Calculated properties

Task: estimate the HISS result for Tc on Zr's site in monoclinic ZrO2 in P21/c (net spin 0 μB at charge +3 and 1 μB at charge +2) (remark: the host itself traps this carrier about as well; this method missed its lab check).
Answer: (3+/2+) charge transition level above the VBM 0.75 eV and (3+/2+) charge transition level below the CBM 5.39 eV

Q: What does r2SCAN+rVV10 give for magnesium and silicon co-doped AlN, hexagonal BN-like polymorph with planarity enforced, 16.7% and 16.7% of cation sites respectively (on a wurtzite-phase (0001) template at 0% epitaxial strain, single quasirandom Al32Mg8Si8N48 supercell)?
A: The V per cation is 18.69 Å^3, the axial ratio c/a is 1.426 and the mean in-plane stress (tensile positive) is -30.1 GPa.

Task: estimate the r2SCAN+rVV10 result for CoCp(CO)2 adsorbed on bare TiN(100) (coverage 0.86 per nm², intact) (remark: partly dissociated, with a bond stretched by over 18%).
Answer: E_def(surface) 0.70 eV, E_def(adsorbate) 4.74 eV and interaction energy of the deformed adsorbate and surface -7.62 eV

Task: estimate the PBEsol on HSE06 geometries result for N on the O site neighboring Zn on the Al site in alpha-aluminum(III) oxide (charge +1, spin 1/2, about C1 symmetry, nucleus: O with 4 Al at 1.85 to 2.01 Å, 2.59 Å from the atom with the most spin) (remark: this charge is never the stable one).
Answer: ¹⁷O Fermi contact term -13.6 MHz, ¹⁷O anisotropic HFCC A_aniso (A∥ = A_iso + 2A_aniso) -9.91 MHz, eQV_zz/h at the ¹⁷O nucleus 1.80 MHz and Voronoi spin population of the atom 0.059 electrons

Task: estimate the HSE06-D3(BJ)//r2SCAN+rVV10 result for the reaction La(dmae)3* → La vacancy + La(dmae)3(g) (dmae = 2-dimethylaminoethoxide) at a top La atom (originally bonded to 9 F) on LaF3(0001) (1.33 nm² cell) (remark: not checked against measurements; a state may be metastable; crowded by its periodic images).
Answer: ΔE_des of the etch product 6.63 eV

Task: estimate the r²SCAN result for a Ga atom (bonded to 5 O; to 4 O without the defect; 2.29 Å from the defect) at interstitial H (charge +1; as a hydroxyl; nearest metals Ga at 2.3 Å, Ga at 2.6 Å, In at 2.7 Å, Zn at 3.2 Å and In at 3.2 Å) in amorphous indium gallium zinc oxide with an atomic ratio of In:Ga:Zn = 4:1:1 (remark: such values missed their lab check; a learned potential made the glass).
Answer: nuclear quadrupole coupling constant C_Q of ⁷¹Ga 17.5 MHz and electric field gradient asymmetry parameter 0.47

Q: What does RPBE//rev-vdW-DF2 give for the reaction Co(iPr-dad)2(g) + 4 SiH3Cl(g) → CoSi2(s) + 2 CH3CCH(g) + 2 SiCl2(g) + 3 C2H4(g) + 4 HCN(g) + 10 H2(g) (iPr-dad: 1,4-diisopropyl-1,4-diazabutadiene) (remark: this method missed its lab check, putting depositions too far uphill)?
A: The reaction energy without zero-point or thermal corrections is 11.70 eV, the thermodynamic driving force as ΔG of reaction at 200 °C, each gas at 1 bar is -1.29 eV, the thermodynamic driving force as ΔG of reaction at 300 °C, each gas at 1 bar is -3.59 eV and the thermodynamic driving force as ΔG of reaction at 400 °C, each gas at 1 bar is -5.91 eV.

Task: estimate the ωB97M-V//ωB97X-D3(BJ) result for the product complex of the gas-phase protolysis Rh(EtCp)(chd) + HCl → Rh(chd)Cl + EtCpH (singlet; EtCpH: 1-ethylcyclopentadiene, chd: 1,3-cyclohexadiene) (remark: not checked against measurements).
Answer: relative enthalpy ΔH at 298 K (isolated reactants taken as zero) -12.8 kJ mol⁻¹

Task: estimate the G0W0@ωB97X-D3(BJ)//ωB97X-D3(BJ) result for gaseous Cu(CO)2 (name: dicarbonylcopper) (remark: not checked against measurements).
Answer: ionisation energy of occupied level 7, counted from the highest, degenerate levels grouped 15.2 eV, ionisation energy of occupied level 8, counted from the highest, degenerate levels grouped 15.3 eV, ionisation energy of occupied level 9, counted from the highest, degenerate levels grouped 15.8 eV, ionisation energy of occupied level 10, counted from the highest, degenerate levels grouped 15.8 eV, ionisation energy of occupied level 11, counted from the highest, degenerate levels grouped 16.5 eV and ionisation energy of occupied level 12, counted from the highest, degenerate levels grouped 18.9 eV

Task: estimate the r²SCAN result for an O atom (bonded to 3 Ga; 3.72 Å from the defect) at an O vacancy holding two H (charge +2; as one H on metal and a hydroxyl; the missing O was bonded to 1 In and 2 Ga; nearest metals Ga at 1.8 Å, In at 2.2 Å, Ga at 2.5 Å, Ga at 3.4 Å and Ga at 3.8 Å) in amorphous In-Ga-Zn oxide (In:Ga:Zn = 2:3:1) (remark: not checked against measurements; a learned potential made the glass; without the cell's charged background, about 0.2 eV higher per unit of positive charge; with the core hole its sign may differ).
Answer: initial-state O 1s core-level binding energy shift relative to the O average in the defect-free film 0.69 eV and initial-state chemical shift of the O 1s XPS binding energy from the same atom's defect-free value 0.21 eV

Q: What does HSE06 on r2SCAN geometries give for heavily doped SiGe (F-43m) with 3.12% substitution of Si by O ([O] = 7.3×10²⁰ cm⁻³) (ordered alloy, neutral dopants in a periodic supercell, undoped r2SCAN lattice parameters, 3m site symmetry, without SOC) (remark: not checked against measurements)?
A: The theoretical band gap Eg of the undoped host is 1.091 eV.

Task: estimate the ωB97M(2) with measured sublimation enthalpies result for the reaction Ir(CH2CHCH2)(CO)3(g) + 6 N2O(g) → Ir(s) + 3 CO2(g) + 3 CO(g) + 5/2 H2(g) + 6 N2(g) (remark: the same calculation in ωB97M-V missed its lab check).
Answer: ΔH_rxn(298 K) -16.11 eV

Q: What does optB88-vdW//rev-vdW-DF2 give for HCOOH adsorbed on Mo(110) precovered with 1.1 PhMe per nm² (A = 1.75 nm²) (remark: the same calculation in rev-vdW-DF2 missed its lab check on clean surfaces; the clean surface's cell may differ in width)?
A: The adsorption energy relative to that on the clean surface (positive = destabilized) is 0.00 eV.

Task: estimate the HSE06 ΔSCF on r2SCAN+rVV10 geometries result for an N atom (in C8H17FeN2; bonded to 2 C and Fe; accepting an H bond from O; one of 2 alike) of the adsorbed product of the step O-H* + Fe(iPr-amd)2 → O-Fe(iPr-amd)* + HiPr-amd (iPr-amd = N,N'-diisopropylacetamidinato) on α-cristobalite SiO2(101) slab with single (Q3) silanols at a coverage of 4.9 nm⁻² (at a coverage of 0.61/nm²) (remark: its lab check passed, but had no case like this; the product may have lower forms; less sure, as electrons probably drifted into a level that the hole pulls down).
Answer: EB(N 1s) (adsorbate-free surface E_vac = 0, calibrated to one experimental line) 403.17 eV

Task: estimate the optB86b-vdW on r2SCAN geometries result for vacancy-mediated Zn diffusion in TiSi2 (titanium disilicide) in Cmcm, #63 (on the Si site, paired with a V_Si, axes a < c < b) (remark: the same calculation in r2SCAN missed its lab check).
Answer: Ea for diffusion at constant cv 0.79 eV

Q: What does HISS + transition-state theory with r2SCAN prefactors give for a-In-Zn-O (In:Zn = 2:1) containing an H_i defect (simulation cell of 168 atoms, sample ID 4) (remark: a learned potential made the glass; the activation energy is too high, to judge by measurements)?
A: The diffusion activation energy of the defect (charge state +1, 100–400 °C) is 1.10 eV and the base-10 logarithm of the diffusivity prefactor D0 in cm²/s in the +1 charge state, 100–400 °C is -2.7.

Q: What does r2SCAN+rVV10 on r2SCAN geometries give for an interstitial Mo atom in amorphous hydrogenated silicon carbonitride, a-SiCN:H, containing 21 at.% H (0 charge state, average over supercells) (remark: not checked against measurements; the glass is a bond-switching model; the guest binds to a flaw of the glass in some cells; a lower path may be missing; the glass settles at the lowest site, which raises the barrier)?
A: The energy barrier to migrate 10 Å from the most stable site is 5.48 eV.

Q: What does HSE06 on r2SCAN geometries give for heavily phosphorus-doped ZnO (P63mc, 2.78% of the zinc replaced, 1.2×10²¹ dopant atoms/cm³) (periodic neutral doping, host r2SCAN lattice, single mirror plane at the site, without spin-orbit coupling) (remark: not checked against measurements; another form is close in energy, and other methods may prefer it)?
A: The dopant-induced shift of the lowest CBM sublevel is -1.949 eV, the fraction of conduction-band-edge spectral weight in the lowest of the split levels is 12 %, the ΔEC on doping, 2nd-lowest sublevel of the split edge is 0.109 eV and the unfolded spectral weight of the second-lowest component of the split conduction band minimum is 82 %.

Q: What does harmonic transition-state theory on rev-vdW-DF2 give for the reaction Ni(CH2CHCH2)2* → Ni(CH2CHCH2)(CH2CHCH)* + H* on Ni-terminated δ-Ni2Si(100) (axes b < a < c) precovered with 2.9 N(CH3)2 per nm² (A = 1.05 nm²) (remark: this method missed its lab check on clean surfaces' barriers; the layer rearranges into a higher form than its reference, and a lower one may exist; may be too fast, as any rise to the separated fragments isn't counted)?
A: The log10(reaction probability per collision from the gas) at 300 °C, site blocking by the layer ignored is 0.0.

Q: What does optB88-vdW on rev-vdW-DF2 geometries give for an ordered monolayer of the carboxylic acid C5H10O2 (R-COOH → RCOO* + H*, R = butyl, H* on a surface anion) on bare w-ZnO(10-10) (4.47 × 10¹⁴ molecules/cm², 3 per cell) (remark: not checked against measurements)?
A: The average reaction energy per adsorbate (uncoated surface and gas as reference, negative = favourable) is -2.47 eV.

Task: estimate the optB86b-vdW result for 4-layer InSe with stacking sequence AbbA-BccB-CaaC-AccA (stacking written from the bottom layer up, anion sites capitalized) (remark: not checked against measurements; sensitive to the choice of valence shells).
Answer: interlayer adhesion energy per interface 18.72 meV/Å²

Task: estimate the r²SCAN result for an O atom (of a hydroxyl; neighbours Zn at 1.95 Å (which has 4 O), In at 2.26 Å (5 O), In at 2.47 Å (7 O); H at 0.972 Å; 0.97 Å from the defect) at interstitial H (charge -1; as a hydroxyl; nearest metals Zn at 2.6 Å, In at 2.8 Å, Ga at 2.8 Å, In at 2.8 Å and Zn at 2.9 Å) in amorphous indium gallium zinc oxide with an atomic ratio of In:Ga:Zn = 3:1:2 (remark: such values missed their lab check; a learned potential made the glass; it may ionize in a larger cell; metals trap two of the electrons, and in HSE06 such forms are almost never as stable as charge +1).
Answer: ¹⁷O NMR quadrupolar coupling parameter C_Q -6.83 MHz and electric field gradient asymmetry parameter 0.11

Q: What does HSE06 on r2SCAN geometries give for MgZnO2 in space group Pmc2₁ doped to 2.6×10²¹ cm⁻³ with H on the O sublattice (6.25% of sites) (ordered alloy, periodic array of neutral dopants, site beside 2 Mg and 2 Zn, at the undoped r2SCAN lattice, site symmetry m, no spin-orbit coupling) (remark: not checked against measurements; another form is close in energy, and other methods may prefer it)?
A: The height of the Fermi level above the conduction band bottom for rigid-band doping of the pure crystal to the same free-electron density is 1.589 eV and the g(EF) of the undoped host in the rigid-band model at equal electron concentration is 3.3e+21 per eV per cm³.

Q: What does r²SCAN give for Li on the Al site in Ga7AlAs8 in F-43m, #216 (atomically ordered alloy)?
A: The Q_Bader(Li), q = -2 is 0.84 e.

Task: estimate the HSE06 result for Se at a substitutional site neighboring Te at a substitutional site in diamond cubic elemental silicon in Fd-3m, #227 (ground-state structure at each charge state q).
Answer: CTL (+1/0) referenced to the valence band edge, cell volume changed hydrostatically by -1.5% 1.023 eV, CTL (+1/0) referenced to the valence band edge, cell volume changed hydrostatically by +1.5% 1.060 eV, thermodynamic transition level +1/0 above the valence band edge for -2% biaxial strain on (001), in the most stable defect orientation 0.867 eV, ε(+1/0) − E_VBM for the lowest-energy orientation under [110] uniaxial stress at -1% strain 0.966 eV and ε(+1/0) − E_VBM for the lowest-energy orientation under [110] uniaxial stress at +1% strain 1.023 eV

Q: What does r2SCAN+rVV10 give for the band of the wag of NH2 bonded to Hf and Si (mixed with the twist of NH2 bonded to Hf and Si; one mode per cell) at the reacting site after the step N-H* + HfCl4 → N-HfCl3* + HCl on β-Si3N4(10-10) with surface densities of 4.5 nm⁻² for NH2 and 4.5 nm⁻² for NH (simulation cell of 1.3 nm²) (remark: not checked against measurements; the product may have lower forms)?
A: The per-cell infrared absorption intensity for light polarized normal to the surface is 31 km/mol.

Task: estimate the r²SCAN result for a Zn atom (bonded to 4 O; 3.13 Å from the defect) at an O vacancy holding one H (charge -1; as H on metal; the missing O was bonded to 1 In and 3 Zn; nearest metals In at 1.6 Å, Zn at 2.0 Å, Zn at 2.0 Å, Zn at 2.2 Å and Zn at 3.1 Å) in amorphous indium gallium zinc oxide with an atomic ratio of In:Ga:Zn = 2:1:3 (remark: not checked against measurements; a learned potential made the glass; it may ionize in a larger cell; metals trap two of the electrons, and in HSE06 such forms are almost never as stable as charge +1; without the cell's charged background, about 0.2 eV higher per unit of positive charge; with the core hole its sign may differ).
Answer: initial-state Zn 1s core-level binding energy shift relative to the Zn average in the defect-free film -0.10 eV and initial-state chemical shift of the Zn 1s XPS binding energy from the same atom's defect-free value 0.22 eV

Q: What does RPBE//rev-vdW-DF2 give for RhCl(CO)2 adsorbed on NH-precovered Rh(211) with 7.5 NH per nm² (A = 1.07 nm²) (remark: the same calculation in rev-vdW-DF2 missed its lab check on clean surfaces; the layer rearranges into a higher form than its reference, and a lower one may exist; an adsorbed state may be short-lived; it may split as it lands)?
A: The adsorption energy relative to that on the clean surface (positive = destabilized) is 1.27 eV.

Q: What does rev-vdW-DF2 give for Ni(PF3)4 adsorbed on Ni/Si-terminated NiSi(111) precovered with 7.8 Ni per nm² (1.54 nm² cell) (remark: an adsorbed state may be short-lived)?
A: The net Bader charge of the adsorbate is -0.43 e, the adsorption-induced work function change is 0.34 eV and the highest-frequency harmonic mode of the adsorbate is 858 1/cm.

Task: estimate the r2SCAN on HSE06 geometries result for N on the O site neighboring P on the Si site in zircon-type ZrSiO4 (charge -1, spin 1/2, about C1 symmetry, nucleus: O with 1 Si at 1.61 Å and 2 Zr at 2.19 to 2.21 Å, 2.21 Å from the atom with the most spin) (remark: this charge is never the stable one; in a test radical the isotropic part was over 25% off the all-electron value).
Answer: ¹⁷O Fermi contact term 2.24 MHz and ¹⁷O anisotropic HFCC A_aniso (A∥ = A_iso + 2A_aniso) -0.86 MHz

Task: estimate the HSE06 result for Ir on the In site in c-diindium trioxide (In site with O coordination number 6 and average bond distance 2.18 Å, supercell moment 3 μB for charge +3, 2 μB for charge +2) (remark: such barriers missed their lab check, and real ones can be far lower).
Answer: Marcus barrier for electron capture in charge state +3 0.91 eV

Task: estimate the ωB97M-V//ωB97X-D3(BJ) result for the gas-phase protolysis Al(CH3)2Cl + HBr → Al(CH3)2Br + HCl.
Answer: ΔH_rxn at 298 K 1.4 kJ mol⁻¹, reaction Gibbs energy ΔrG at 100 °C and 1 bar 1.9 kJ mol⁻¹, reaction Gibbs energy ΔrG at 200 °C and 1 bar 2.1 kJ mol⁻¹, reaction Gibbs energy ΔrG at 300 °C and 1 bar 2.3 kJ mol⁻¹ and reaction Gibbs energy ΔrG at 400 °C and 1 bar 2.4 kJ mol⁻¹